Simulation summary

Ba4AsSbBr2 in P2/m; PBEsol; bulk modulus B_0: 25 GPa